Calculated properties

Formula	Space group	System	Functional	Remark	Energy of formation [eV]
Mo2CoNi	No. 139	neutral Ni vacancy, pure-element reservoirs, 32-atom supercell	r2SCAN+rVV10	doubtful: it includes the strain energy of another functional's geometry	2.44
Nb3Mo4	R3m	neutral Mo vacancy (next to 7 Mo and 7 Nb), 28-atom cell, Mo-rich	AM05	doubtful: it includes the strain energy of another functional's geometry	4.75